Calculated properties

1. amorphous Si₃N₄ film surface with NH₂ and NH site densities of 4.3 and 4.3 nm⁻², respectively, reaction N-[C6H12BO2]* + Ru(EtCp)2 → N-Ru(EtCp)* + [C6H12BO2]EtCp (Ru(EtCp)2 = bis(ethylcyclopentadienyl)ruthenium) at a full inhibitor layer of pinacolborane (bound by HBpin + H* → BC6H12O2* + H2; 1.7 per nm²), less one molecule per cell,, 1.16 nm² periodic slab, gas held at 10 Pa: transition-state theory on HSE06-D3(BJ)//r2SCAN+rVV10 (remark: not checked against measurements; from a constrained structure, not a true saddle; its edge-sharing tetrahedra may be unusually reactive; one patch of a glass that a learned potential made; the final products' energy is unknown; the slab has a lower form; with estimated vibrations) log10 of the site-normalised net rate (s⁻¹) at 150 °C, parallel reactions not considered -64.3, log10 of the site-normalised net rate (s⁻¹) at 250 °C, parallel reactions not considered -52.2, log10 of the site-normalised net rate (s⁻¹) at 350 °C, parallel reactions not considered -44.0